Simulation summary

Task: estimate the DFT (LDA) result for hexagonal Ag3Si (space group P63/mmc).
Answer: calculated band gap 0.00 eV

Q: What does PBEsol+SOC give for cubic Lu3CdN (space group Pm-3m)?
A: The calculated band gap is 0.00 eV.

Task: estimate the r2SCAN+D3(BJ)-ATM result for tetragonal ZnAgAsSe4 (space group I-4).
Answer: calculated band gap 1.19 eV

Q: What does TASK give for Y2In2AlN5 (space group R-3m) (+4.5% shear strain between [0001] and [11-20])?
A: The calculated band gap is 2.31 eV.

Experimentally, unstrained GeTe (R3m) has an optical gap of 0.5 eV.
Task: estimate the DFT (r2SCAN) result for alpha-germanium monotelluride (space group R3m) (-2.4% biaxial strain in the (10-10) plane, other dimensions held).
Answer: calculated band gap 0.24 eV

In the lab, unstrained Cu3SbS4 (famatinite, I-42m) shows a band gap of 0.74 eV (298 K).
Q: What does DFT-PBEsol give for famatinite Cu3SbS4 (space group I-42m) (+0.8% biaxial strain in the (100) plane)?
A: The calculated band gap is 0.00 eV.

Q: What does hybrid DFT (HSE06) give for monoclinic AlCr4 (space group C2/m)?
A: The calculated band gap is 0.00 eV.

Task: estimate the DFT-PBEsol result for Pb5S4Se (space group I4/mmm).
Answer: calculated band gap 0.16 eV